First-principles data

According to ωB97X-D3(BJ), the reactant complex of the gas-phase protolysis MoO2(acac)2 + HCOOH → MoO2(HCOO)(acac) + Hacac (singlet; Hacac: acetylacetone (enol), acac: acetylacetonate) has a H-O distance (bond that the reaction forms) of 1.74 Å and a H-O Mayer bond order (bond that the reaction forms) of 0.06. At the ωB97X-V level, the reactant complex of the gas-phase protolysis Ni(acac)2 + HCOOH → Ni(HCOO)(acac) + Hacac (triplet; Hacac: acetylacetone (enol), acac: acetylacetonate) shows a H-O distance (bond that the reaction forms) of 1.52 Å and a H-O Mayer bond order (bond that the reaction forms) of 0.17. At the ωB97X-D3(BJ) level, the transition state of the gas-phase protolysis Pt(acac)2 + HN(CH3)2 → Pt(N(CH3)2)(acac) + Hacac (singlet path; Hacac: acetylacetone (enol), acac: acetylacetonate) shows a H-O distance (forming bond) of 1.03 Å and a H-O Mayer bond order (forming bond) of 0.77. At the ωB97X-D3(BJ) level, the gas-phase reaction Hf(CH3O)(MeCp)2(CH3) + HOSiH2OSiH2OH → Hf(OSiH2OSiH2OH)(MeCp)2(CH3) + CH3OH (second reactant: a molecular model of a pair of neighbouring silanols; surface modeled: silica) shows a H-O distance (shorter reacting bond in the second reactant) of 0.96 Å, a H-O Mayer bond order (shorter reacting bond in the second reactant) of 0.94 and a H-O distance (longer reacting bond in the second reactant) of 0.97 Å.